DFT results

Within PET-MAD, on a structure that it relaxed and DFT didn't, the (001) surface of orthorhombic Rh₂InSi (Pmmn) is found to have an E_ads(COOH) from MLIP relaxation of -0.82 eV, an E_ads(HCOO) from MLIP relaxation of -2.04 eV and a ΔE_ads(COOH) − ΔE_ads(HCOO) (MLIP energies, MLIP-optimized structure) of 1.22 eV.
Within learned potential, on a structure that it relaxed and DFT didn't, the (111) surface of L12 Pt₃In (Pm3̄m) is found to have an E_ads(COOH) from MLIP relaxation of -0.95 eV, an E_ads(HCOO) from MLIP relaxation of -0.74 eV and a ΔE_ads(COOH) − ΔE_ads(HCOO) (MLIP energies, MLIP-optimized structure) of -0.21 eV.